Calculated properties

formula & space group & functional & result \\
\hline
AlB$_2$N$_3$ & P$\bar{3}$m1, no. 164 & r2SCAN+D3(BJ) & lattice parameter a 2.709 Å; lattice constant c 20.82 Å; crystallographic density D$_x$ 2.275 g/cm^3; mean NN distance 1.586 Å \\
Ag$_4$MgSn$_2$Sr & R$\bar{3}$m, no. 166 & SevenNet-l3i5 (machine-learned potential) & elastic tensor component C$_{11}$ 89.16 GPa; elastic tensor component C$_{12}$ 58.20 GPa; elastic tensor component C$_{13}$ 45.27 GPa; elastic tensor component C$_{33}$ 57.77 GPa; elastic tensor component C$_{44}$ 3.17 GPa \\